Zr6Pd16Ga7 [Fm-3m]; r2SCAN meta-GGA; net magnetization 0.00 Bohr magnetons per atom
RbTaNb₂O₈ [Cmcm, orthorhombic]; r2SCAN+rVV10; shear modulus G 18 GPa; E-modulus 49 GPa
Zr3Te2 [I4/mmm]; rev-vdW-DF2; theoretical band gap 0.00 eV
lanthanum niobate [P2₁/c, monoclinic], missing O atom; the study of a defect (r2SCAN, against HSE06's band edges, with one trapped carrier's self-interaction removed); O vacancy formation energy under O-poor conditions with the Fermi level at mid-gap -1.22 eV
(110)-oriented Y₁₂Ga₃O₅ surface [Ia3̄d, cubic]; r2SCAN meta-GGA (remark: on (110), next to Y); energy barrier for H₂ dissociation from the molecularly adsorbed state (r²SCAN) 0.08 eV; r2SCAN dissociative adsorption energy of H₂ (adjacent fragments) -1.97 eV; H₂ dissociation TS energy (r2SCAN) -0.09 eV
(201)-oriented LuSc₂WRu₄ surface [P4/mmm, tetragonal]; r2SCAN meta-GGA; surface energy σ 2.30 J/m^2
Al₄SiC₄ [P6₃mc, hexagonal]; r2SCAN meta-GGA; hydrogenic donor binding energy 25.7 meV; effective Bohr radius of a hydrogenic donor 19.3 Å; ε_static (point-charge screening) 14.4
Hf3Nb2Sb3 [P4/nmm]; r2SCAN meta-GGA; ΔE_f -0.48 eV atom⁻¹
BaZn₂N₂ [Pnma, orthorhombic]; r2SCAN meta-GGA; theoretical band gap 1.18 eV
AuIn₃P₂Te₂ [P4̄m2, tetragonal]; r2SCAN+rVV10; bulk elastic modulus 57 GPa
Ca₄LaRu₂ICl [I4/mcm, tetragonal]; DFT (PBEsol); V/N 26.2 Å³/atom
ScMg₂Rh₃ [P3̄m1, trigonal]; r2SCAN meta-GGA; shear modulus G 65 GPa; E-modulus 169 GPa
Hf₆Ga₃Ge₆SiTe₂ [I4̄m2, tetragonal]; r2SCAN+rVV10; V/N 18.5 Å³/atom
RbLa₄InSb₂Te₂ [R3̄m, rhombohedral]; r2SCAN+rVV10; shear modulus G 20 GPa; E-modulus 51 GPa
germanium ditelluride [P3̄m1, trigonal]; r2SCAN+rVV10; energy of exfoliation 24.7 meV Å⁻²; E_exf (no vdW term) 9 meV Å⁻²
Zr5C4N [R-3m], (10-110) surface; r2SCAN meta-GGA (remark: on (1 0 −1 10), N next to Zr, H to C); r2SCAN dissociative adsorption energy of NH₃ (adjacent fragments) -0.74 eV